DFT results

Task: estimate the HSE06 result for S on C's site next to Si on C's site in C (Fd-3m) (charge -1, spin 1/2, about Cs symmetry, nucleus: C with 3 C at 1.45 to 1.53 Å and 1 S at 1.72 Å, 2.98 Å from the atom with the most spin, mean of 2 alike).
Answer: A(¹³C) principal value (smallest in magnitude) -0.13 MHz, A(¹³C) principal value (second largest in magnitude) 1.72 MHz, A(¹³C) principal value (largest in magnitude) 6.62 MHz and core-polarization correction to the ¹³C Fermi-contact hyperfine coupling -1.60 MHz

Task: estimate the PBEsol on r2SCAN geometries result for a recoiling Te atom in Sb2Te3 (tetradymite structure, bonded to 6 Sb, 140-atom cell at 0 K, at r2SCAN+rVV10's lattice, kicked along [0.07 -1 0.93 0.13], 47° from pointing at a bonded neighbour, on a line that passes 1.9 Å from the Te atom 4.0 Å ahead, one trajectory after a recoil of 13.1 eV) (remark: not checked against measurements).
Answer: trajectory maximum of E$_{pot}$ − E$_{pot}$(perfect crystal) 8.46 eV

Q: What does PBEsol on HSE06 geometries give for an N vacancy (charge +1; 1.6 Å into the amorphous Si4O5N2 from the interface; nearest its centre are Si at 1.5 Å, Si at 1.6 Å and N at 2.5 Å) in a stack of Si$_{4}$O$_{5}$N$_{2}$/Si(001) stack (remark: atoms' shifts narrowly missed their lab check; one small model of the interface)?
A: The defect-induced initial-state Si 2p core-level shift for one atom 1.5 Å from the defect center is 0.37 eV, the defect-induced initial-state Si 2p core-level shift for one atom 1.6 Å from the defect center is 0.36 eV, the defect-induced N 1s core-level binding energy shift (initial-state approximation, single atom at 2.5 Å from the defect centre, lower-valued of 2 groups there) is 0.55 eV, the defect-induced ΔE$_{B}$(N 1s) (initial state, one atom 2.5 Å from the defect center, higher of 2 distinct values there) is 0.61 eV, the defect-induced initial-state O 1s core-level shift for one atom 2.7 Å from the defect center is 0.86 eV and the defect-induced initial-state N 1s core-level shift for one atom 2.7 Å from the defect center is 0.46 eV.

Task: estimate the LAK ΔSCF on r2SCAN geometries result for a Zn atom (neighbours O at 1.87, 1.92, 1.96 and 2.21 Å; nearest metal Zn at 2.60 Å; 2.49 Å from the defect) at an O vacancy (charge +2; the missing O was bonded to 1 In and 2 Zn; nearest metals In at 2.2 Å, Zn at 2.3 Å, Zn at 2.5 Å, In at 3.2 Å and In at 3.7 Å) in amorphous InZnO_x (In/Zn = 5/1) (remark: not checked against measurements; a learned potential made the glass; without the cell's charged background, about 0.2 eV higher per unit of positive charge).
Answer: Zn 2p BE shift vs. mean Zn BE of the defect-free film 0.42 eV

Q: What does r2SCAN-D4/SMD//B3LYP-D4 give for the aqueous cleavage of the Ta-O bond of TaO(OH)2-OTaO(OH)2 (a cluster model of Ta2O5) by H2PO4⁻ (3 further explicit waters, etchant at 1 mol/L, an alternative to the lowest path found, a path on which the metal first binds the new group) (remark: this method missed its lab check; rough, as a constrained structure stands in for a saddle; the metal has fewer neighbors than in many solids, so may react far more easily than its film; the metal may hold too few waters; ωB97M-V's barriers on metals are below measured ones; forms with a further bridge, which can be much lower, were left out)?
A: The overall free-energy barrier ΔG‡ (25 °C, largest climb from the reactants or any earlier minimum) is 54.9 kJ/mol.

Q: What does PBEsol give for the band of the Si-O stretch of OH bonded to Si (mixed with the Si-O stretch of O bonded to Ru and Si; the higher in wavenumber of 2 such; one mode per cell) at the reacting site after the step O-H* + O-Ru(EtCp)* → (O)2Ru* + EtCpH (earlier: Ru(EtCp)(dmpd) binds at O-H and loses dmpd as Hdmpd; dmpd = 2,4-dimethylpentadienyl) on SiO$_{2}$ (amorphous, surface OH: 4.1 nm⁻²) (cell area 1.5 nm²) (remark: not checked against measurements; one small patch, and a learned potential made the glass; the product may have lower forms)?
A: The IR band intensity per simulation cell (electric field along the surface normal) is 0.2 km/mol.

Task: estimate the r2SCAN result for the point defect $\mathrm{Er_{Mg}}$ in sellaite (magnesium fluoride) (remark: this charge state isn't settled).
Answer: nearest-neighbour distance d$_{NN}$ of Er (neighbour: F), charge 0 2.14 Å and erbium displacement from the lattice site in the 0 charge state 0.01 Å

Q: What does RPBE ΔSCF on r2SCAN+rVV10 geometries give for a C atom (bonded to 3 H and C; one of 4 alike) of intact adsorbed Hf(NEtMe)4 on bare Ir(111) (coverage 0.63 per nm²) (remark: not checked against measurements; the hole is probably overscreened in this small cell; a charge-transfer final state, so the main line may lie higher)?
A: The core-level C 1s binding-energy shift (relative to C bonded to 3 H and C in gaseous Hf(NEtMe)4, after adding the adsorbate-free surface's work function) is 0.44 eV.

Task: estimate the PBEsol on HSE06 geometries result for a $\mathrm{N_{As}}$-$\mathrm{Ga_{As}}$ pair in zincblende gallium(III) arsenide (F$\bar{4}$3m) (charge +1, spin 1/2, about C1 symmetry, nucleus: As with 4 Ga at 2.45 to 2.47 Å, 3.83 Å from the atom with the most spin) (remark: the isotropic part lacks core polarization; in a test radical the isotropic part was over 25% off the all-electron value).
Answer: ⁷⁵As isotropic hyperfine coupling constant a$_{iso}$ 26.6 MHz and axial hyperfine interaction parameter b for ⁷⁵As (where A∥ = a + 2b) 14.8 MHz

Q: What does HSE06 give for the point defect $\mathrm{Mo_{Ga}}$ in monoclinic gallia (charge 0, spin 3/2, on the Ga site with 6 O at a mean 2.00 Å, about Cs symmetry, nucleus: Mo with 6 O at 2.06 to 2.13 Å, part of the defect and with the most spin) (remark: transition-metal guests' couplings missed their lab check; the orbital term is left out, and may be large)?
A: The ⁹⁵Mo HFC tensor principal component closest to zero is 86.5 MHz, the middle-magnitude principal component of the molybdenum-95 hyperfine interaction is 88.1 MHz, the largest-magnitude principal component of the molybdenum-95 hyperfine interaction is 90.7 MHz and the core-polarization contribution to the isotropic ⁹⁵Mo hyperfine constant is 16.9 MHz.

Task: estimate the HSE06 on r2SCAN geometries result for an O atom (bonded to 1 In and 2 Ga at 1.84 to 2.22 Å) in amorphous In-Ga-Zn oxide (In:Ga:Zn = 3:1:1) (defect-free, quenched sample 8) (remark: such values missed their lab check; a learned potential made the glass).
Answer: ¹⁷O quadrupole coupling constant (C_Q) 4.74 MHz

Q: What does PBEsol give for the CsCl-type IrAl(110) / 7 atomic planes of N-terminated rock-salt TaN(111) / CsCl-type IrAl(110) junction (listed from the bottom up, matched at 8:12:8 surface cells, strained by up to 3.2%, each crystal's close-packed rows turned from the last one's by 7° then 7°) (remark: the same calculation in r2SCAN missed its lab check; an idealized interface; a layer is distorted or partly rebuilt; this functional has a lower form; counted to the lower form of the bare face)?
A: The W$_{adh}$ (lower IrAl/TaN interface) is 0.96 J/m^2 and the work of adhesion at the upper TaN/IrAl interface is 0.76 J/m^2.

Q: What does ωB97M-V/SMD//B3LYP-D4 give for the hydrolytic cleavage in water of the silicon–fluorine bond on a halogen-etched silicon surface modeled as a Si(SiH$_{3}$)$_{3}$–F cluster (associative route in pure H₂O, 6 explicit waters in addition to the reactants) (remark: this method missed its lab check)?
A: The E$_{elec}$ rel. to isolated reactants (TS1, Si-O formation/H transfer) is -1.0 kJ/mol and the electronic energy of the intermediate (IM, adduct) relative to the separated-reactant asymptote is -1.0 kJ/mol.

Q: What does r2SCAN give for a single Ir impurity atom in glassy SiOₓ with x = 1.75 (in the +3 charge state, mean over the most stable site of each cell) (remark: this method missed its lab check; the glass is a bond-switching model)?
A: The NN distance around Ir is 2.21 Å.

Q: What does rev-vdW-DF2 give for an ordered monolayer of the amine C4H11N (R-NH2 → RNH2*, R = butyl) on bare Ag(111) (remark: this kind of calculation missed its lab check; at one density or more, not every molecule is bonded to the surface)?
A: The most stable coverage by energy per molecule (among 3.97, 4.63 and 5.56) is 3.97 molecules/nm².

Task: estimate the r2SCAN result for an ordered alloy with osmium at a site fraction x = 1/16 on the ruthenium sublattice of Ru (ruthenium metal) (P6$_{3}$/mmc) (Ru$_{15}$Os (P$\bar{6}$m2), uncharged cell, stretched in the [0001] direction with all other strains free to relax) (remark: not checked against measurements; earlier instabilities weren't tested; the pure host has one before its peak; too small to tell from the k-mesh's error).
Answer: solute-induced relative change in the host's ideal strength in tension -1.6 %

Task: estimate the PBEsol ΔSCF on r2SCAN+rVV10 geometries result for a surface Si atom (bonded to 3 Si, and to N of the adsorbate; 1.4 Å below the adsorbate-free surface's top heavy atom) beside reacted Ti(NMe2)4 (split into C6H18FN3Ti (with F from the slab, with no bond to the surface) and C2H6N (on Si)) on F-terminated Si(100)-(2×1) (one F per dimer atom) (adsorption density 0.85 nm⁻²) (remark: its lab check passed, but had no case like this; other products may be lower).
Answer: Si 2p3/2 binding energy (referenced to the vacuum level of the adsorbate-free surface, calibrated to one measured line) 106.10 eV and Si 2p3/2 CLS relative to the substrate component 0.47 eV

Task: estimate the PBEsol ΔSCF on r2SCAN+rVV10 geometries result for an N atom (bonded to 2 C and Zr) of intact adsorbed Zr(NEtMe)4 on clean, distorted cubic TaN(100) surface (adsorption density 0.65 nm⁻²) (remark: its lab check passed, but had no case like this; the thin slab distorts; the surface is metastable, as it has a lower form; the slab is probably too thin, so it may be 0.4 eV off; the hole is probably overscreened in this small cell; a charge-transfer final state, so the main line may lie higher).
Answer: N 1s core-level binding energy relative to E$_{F}$ (calibrated against one experimental peak) 398.79 eV and N 1s CLS relative to the substrate component 0.16 eV

Q: What does optB86b-vdW on r2SCAN geometries give for the point defect $\mathrm{Ir_{N}}$ in Ta$_{5}$N$_{6}$ (P6$_{3}$/mcm) (remark: not checked against measurements)?
A: The heat of solution of iridium (references: bulk Ir, N$_{2}$) is 4.54 eV.

Task: estimate the BEEF-vdW on rev-vdW-DF2 geometries result for an ordered monolayer of the thiol C2H6S (R-SH → RS* + ½ H2, R = ethyl) on bare Rh(111) (5.36 molecules per nm², 1 per cell) (remark: not checked against measurements).
Answer: grafting energy per molecule from the vapour onto the ungrafted surface (favourable when negative) -1.52 eV and bare-surface work function Φ$_{0}$ 5.36 eV

Task: estimate the PBEsol ΔSCF on r2SCAN+rVV10 geometries result for an N atom (in C6H18N3Ti; bonded to 2 C and Ti; one of 2 alike) of the adsorbed product of the step Ti(NMe2)4 → Ti(NMe2)3* + NMe2* on bare Ge(100), with buckled dimers (p(2×2)) (coverage 0.78 per nm²) (remark: not checked against measurements; the product may have lower forms).
Answer: N 1s XPS chemical shift vs. N bonded to 2 C and Ti in gas-phase Ti[N(CH3)2]4 0.27 eV

Q: What does r2SCAN+rVV10 give for polar orthorhombic (Pca21) ZrO2 ((101) film at 0% biaxial strain, lowest unconstrained path found for polarization reversal in 32 formula units)?
A: The V/N$_{cation}$ at the transition state is 33.90 Å3 and the calculated band-gap energy (at the transition state) is 4.7 eV.

Task: estimate the rev-vdW-DF2 result for atomic H adsorbed on Si-terminated MnP-type RhSi(011) (axes b < a < c) precovered with 8.8 CH3 per nm² (surface cell area 1.58 nm²) (remark: the layer has a lower arrangement that the search missed; the search may have missed a lower arrangement of the layer).
Answer: minimum adsorbate–surface H–Rh distance 1.61 Å

Q: What does r2SCAN give for a $\mathrm{H_{i}}$-$\mathrm{Hf_{La}}$ pair in hexagonal lanthanum(III) oxide (+2 charge state, on the oxygen site with 4 lanthanum neighbors between 2.37 and 2.45 Å)?
A: The Q_O (Bader, single atom at r = 0.5 Å from the defect centre) is -1.36 e, the Q_O (Bader, single atom at r = 2.5 Å from the defect centre) is -1.42 e, the mean Bader charge per atom for 2 O atoms lying 2.7 Å from the defect center is -1.35 e, the Q_La (Bader, single atom at r = 2.8 Å from the defect centre) is 2.09 e, the Q_O (Bader, single atom at r = 3.1 Å from the defect centre) is -1.41 e and the mean Bader charge per atom for 2 La atoms lying 3.2 Å from the defect center is 2.10 e.